Calculations on a vacuum-separated Hf0.5Zr0.5O2 (001) slab containing 8 cation planes and constructed from the non-centrosymmetric orthorhombic structure (space group Pca2_1) (each surface takes up 2 H2O per 26 Å² cell, polar direction c, Hf and Zr ordered in alternate layers, face polarities refer to the film as cut) with r2SCAN+rVV10 (remark: not checked against measurements; the film left that phase as it relaxed, and what it became depends on the search) yield a mean cation q_Bader (cation layer 7 from the +P face) of 2.67 e and a mean cation q_Bader (cation layer 8 from the +P face) of 2.69 e.